MoSeS in P-3m1, -1.5% uniaxial strain along [11-20], other dimensions held
functional: r2SCAN+D3(BJ)
energy relative to the unstrained cell: 3.135 meV/atom
uniaxial stress, positive in tension: -3.347 GPa